- otherwise hydrogen-terminated Si(110) surface, reaction AsH2C(CH3)3(g) → AsHC(CH3)3* + H* (dissociative adsorption) at two top atoms that face each other across a trough (bare Si and bare Si), 1.25 nm² slab cell: r2SCAN+rVV10 (remark: that state lies past the path's highest saddle) ZPE correction to the adsorption energy of the unreacted adsorbed state 0.02 eV
- hydroxylated α-cristobalite SiO<sub>2</sub>(101) (single silanols, 4.9 OH/nm²), reaction Ge-O-H* + SiH3(NiPr2) → Ge-O-SiH3* + HNiPr2 (next cycle's ligand exchange; following O-H* + GeCl4 → O-GeCl3* + HCl and then O-GeCl3* + H2O → O-GeCl2(OH)* + HCl and then O-GeCl2(OH)* + H2O → O-GeCl(OH)2* + HCl and then O-GeCl(OH)2* + H2O → O-Ge(OH)3* + HCl; the grafted Ge is bonded to one O of the surface), periodic cell with a 1.63 nm² cross section: r2SCAN+rVV10 ZPE correction to the pre-reaction adsorption energy -0.03 eV, ZPE(separated products) − ZPE(separated reactants) 0.02 eV
- OH-terminated amorphous Ta<sub>2</sub>O<sub>5</sub> (4.7 OH nm⁻²), etch step *Ta + *OH + HF(g) → *Ta-F + H2O(g) (HF turning OH into H2O), site Ta initially bonded to O at 1.90, 1.90, 1.90, 2.04, 2.09 and 2.10 Å, 1.27 nm² cell: r2SCAN+rVV10 (remark: one patch of a glass that a learned potential made; other bonds change too; the surface is metastable, as it has a lower form) zero-point energy correction to the adsorption energy prior to reaction 0.1 eV
- CuCl(110) surface, ligand transfer Cl* + Sn(acac)2 → acac* + SnCl(acac), which hands acac to a top Cu atom (originally bonded to 3 Cl), lateral cell area of 1.60 nm²: r2SCAN+rVV10 (remark: the whole slab distorted, so it may not be the real surface) ZPE correction to the adsorption energy before reaction 0.02 eV
- clean (-111) facet of monoclinic HfO<sub>2</sub>, reaction Sn(NMe2)4 → Sn(NMe2)3* + NMe2* (dissociative adsorption), 1.31 nm² slab cell: r2SCAN+rVV10 ZPE correction to the adsorption energy of the unreacted adsorbed state 0.00 eV, zero-point correction to ΔE<sub>rxn</sub>, from the separated reactants to the product -0.01 eV
- β-Si<sub>3</sub>N<sub>4</sub>(0001) slab capped with 6.0 NH<sub>2</sub>/nm² and 6.0 NH/nm², etch step (*N)2(*NH)SiCl + H2O(g) → (*N)2(*NH)Si(OH) + HCl(g) (H2O replacing Cl), periodic slab with a lateral area of 1.50 nm²: r2SCAN+rVV10 zero-point energy correction to the adsorption energy prior to reaction 0.07 eV, ZPE(separated products) − ZPE(separated reactants) -0.05 eV
- ScF3(100) at its fivefold site, ligand transfer F* + BCl3 → Cl* + BFCl2, which hands Cl to a top Sc atom (originally bonded to 5 F; already with 1 Cl in place of as many F), 1.62 nm² cell: r2SCAN+rVV10 ZPE correction to the adsorption energy before reaction 0.05 eV
- Ge(001)-(2×1):H surface, apart from the reacting sites, reaction BCl3(g) → BCl2* + Cl* (dissociative adsorption) at the two atoms of one dimer (bare Ge and bare Ge), 2.56 nm² slab cell: r2SCAN+rVV10 ZPE correction to the adsorption energy of the unreacted adsorbed state 0.01 eV, zero-point correction to ΔE<sub>rxn</sub>, from the separated reactants to the product 0.02 eV